Computed values

With r²SCAN, we obtain for hexagonal Al3RuZr3Si2 (P-62m) a Bader volume averaged over Zr sites of 14.8 Å³, a Bader volume averaged over Ru sites of 31.0 Å³, a Bader volume averaged over Al sites of 8.4 Å³ and a Bader volume averaged over Si sites of 25.8 Å³.

Calculations on orthorhombic Ga3ZnAg4 (Immm) with r²SCAN yield an Ag 4d PDOS at E_F (states/eV/Ag atom) of 0.048, a Zn 3d PDOS at E_F (states/eV/Zn atom) of 0.007, a Ga 4s PDOS at E_F (states/eV/Ga atom) of 0.10 and a Ga 4p PDOS at E_F (states/eV/Ga atom) of 0.32.

Calculations on monoclinic Rh2MgCa8 (C2/m) with r²SCAN yield a lightness in the CIE L*a*b* color space of 81, a color coordinate a* of -1, a b* coordinate in CIELAB colour space of 9 and a C* (CIELAB color) of 9.

Calculations on orthorhombic Rh3Te2 (Ibam) with r²SCAN yield a 4d-projected electron count per Rh site in the occupied bands of 8.4, a rhodium 4d band centre (filled states only, Fermi level at zero) of -2.41 eV, a 5s-projected electron count per Te site in the occupied bands of 1.7, a tellurium 5s band centre (filled states only, Fermi level at zero) of -12.53 eV, a 5p-projected electron count per Te site in the occupied bands of 3.9 and a tellurium 5p band centre (filled states only, Fermi level at zero) of -4.81 eV.

Calculations on hexagonal Ga3RuSc3Si2 (P-62m) with r²SCAN yield a 4p-projected electron count per Ga site in the occupied bands of 2.3, a gallium 4p band centre (filled states only, Fermi level at zero) of -3.72 eV, a 3p-projected electron count per Si site in the occupied bands of 3.1 and a silicon 3p band centre (filled states only, Fermi level at zero) of -3.25 eV.

With r2SCAN+rVV10, we obtain for monoclinic Cd4GeSe6 (Cc) an electron effective mass at 11° from [10−1] of 0.17 m_0, an electron effective mass at 11° from [101] of 0.18 m_0 and an electron effective mass along b of 0.19 m_0.

With r2SCAN+rVV10 shifted to the HSE06 gap, we obtain for C8H7BrClNO (P21/c) a photon energy hν at the 1 per micron onset of direct absorption of 4.49 eV, a theoretical absorption threshold measured from the band-gap energy of 0.09 eV, a photon energy hν at the 10 per micron onset of direct absorption of 4.56 eV, a direct optical absorption coefficient α at λ = 589 nm of 0.00 per μm and a maximum theoretical PV efficiency for a 0.5-micrometer-thick absorber (direct absorption only) of 0.0 %.

Calculations on monoclinic Ba2CaH6P4O16 (P21/c) with r²SCAN yield a 5p-projected electron count per Ba site in the occupied bands of 6.0, a barycentre of the filled part of the Ba 5p band referenced to the valence band edge E_v of -10.06 eV, a 1s-projected electron count per H site in the occupied bands of 0.4, a barycentre of the filled part of the H 1s band referenced to the valence band edge E_v of -7.48 eV, a 3p-projected electron count per P site in the occupied bands of 1.1 and a barycentre of the filled part of the P 3p band referenced to the valence band edge E_v of -4.85 eV.

With r2SCAN+rVV10, we obtain for tetragonal PdRb2Br4Cl2 (I4/mmm) an energy offset between the first and second valence bands of 0.33 eV.

Calculations on monoclinic BaLi2GeTeS3 (Cm) with r2SCAN+rVV10 yield a Bader volume averaged over Li sites of 4.1 Å³, a Bader volume averaged over Ba sites of 26.9 Å³, a Bader volume averaged over Ge sites of 13.9 Å³, a Bader volume averaged over Te sites of 46.0 Å³ and a Bader volume averaged over S sites of 33.6 Å³.

With r²SCAN, we obtain for monoclinic magnesium dititanate (MgTi2O5) (P21) a hydrostatic pressure coefficient of the energy gap of 9.8 meV/GPa, a theoretical ∂E_g/∂(ln V) of -1.68 eV, a theoretical hydrostatic deformation potential of the lowest direct gap (dE/d ln V) of -1.94 eV and a hydrostatic bulk modulus of 172 GPa. Experiment gives MgTi2O5 (karrooite, pseudobrookite type, Cmcm) a bulk modulus of 165 GPa (ordered cations, isothermal, K' fixed at 4, high-pressure X-ray diffraction).

Calculations on monoclinic MgCuSrF6 (C2/c) with r2SCAN+U yield a Cu magnetic moment of 0.82 μ_B.

With r²SCAN, we obtain for the 237Np Mössbauer parameters of monoclinic Np5YP6 (C2/m) a mean IS (vs. NpAl2) of 13 mm/s.

Calculations on LaIr6Si4 (P-6m2) with r²SCAN yield a ΔH_f of -0.89 eV per atom.

With r²SCAN, we obtain for La8Zr (I4/mmm) a 5d-projected electron count per La site in the occupied bands of 2.4, a lanthanum 5d band centre (filled states only, Fermi level at zero) of -0.95 eV, a 4f-projected electron count per La site in the occupied bands of 0.1, a lanthanum 4f band centre (filled states only, Fermi level at zero) of -0.59 eV, a 4d-projected electron count per Zr site in the occupied bands of 2.8 and a zirconium 4d band centre (filled states only, Fermi level at zero) of -0.79 eV.

Calculations on monoclinic Sn2PdCa8 (C2/m) with r²SCAN yield an electronic density of states at the Fermi level N(E_F) of 0.34 per eV per atom.

Calculations on rhombohedral CrMo3Zr2 (R-3m) with r²SCAN yield a shortest Mo–Mo bond length of 2.63 Å, a nearest-neighbour Mo–Cr distance of 2.69 Å and a nearest-neighbour Zr–Cr distance of 3.08 Å.

With r²SCAN, we obtain for MgGa2HfO6 (R3) a theoretical minimum direct band gap of 4.45 eV and a theoretical fundamental gap including spin–orbit effects of 4.38 eV.

Calculations on tetragonal PtPd2Mg2Sc5 (P4/mbm) with r²SCAN yield a reflectivity (450 nm) of 52 %, a reflectivity (550 nm) of 57 %, a reflectivity (633 nm) of 58 % and a reflectivity (650 nm) of 57 %.

With r2SCAN+rVV10, we obtain for tetragonal CoCaSi (P4/nmm) a ratio of absorption cross-section to particle volume for a small sphere suspended in water at wavelengths of 400 to 700 nm of 23 μm²/μm³ and a ratio of absorption cross-section to particle volume for a small sphere suspended in water at wavelengths of 700 to 1350 nm of 8.5 μm²/μm³.

Calculations on orthorhombic PtIrRhFe (Pmmm) with r²SCAN yield a nearest-neighbour Fe–Ir distance of 2.68 Å and a nearest-neighbour Rh–Pt distance of 2.68 Å.

With r²SCAN, we obtain for tetragonal Cu4ZrYSi4 (P4/mmm) a bulk modulus K of 139 GPa.

With r²SCAN, we obtain for hexagonal SnCuDy (P63mc) a ρλ figure of merit along the worst transport axis of 136 ×10⁻¹⁶ Ω m².

Calculations on orthorhombic Ca2GeS3 (Immm) with r²SCAN yield a 4s-projected electron count per Ge site in the occupied bands of 1.9, a barycentre of the filled part of the Ge 4s band referenced to the valence band edge E_v of -6.31 eV, a 4p-projected electron count per Ge site in the occupied bands of 1.8, a 3p-projected electron count per S site in the occupied bands of 5.1 and a barycentre of the filled part of the S 3p band referenced to the valence band edge E_v of -2.34 eV.